{"formula": "(110) face of GaAs with no preadsorbed species", "case": "etch step *GaF + HF(g) → *GaF-F + H (on 1 As) (HF splitting its H-F bond; once the site has reacted with 1 HF), computational cell spanning 1.35 nm² in the surface plane", "xc": "r2SCAN+rVV10", "remark": "the saddle covers only a later part of the step; charges from the smooth valence density", "total Bader charge Q of the gas-derived atoms in the TS structure [e]": -0.39}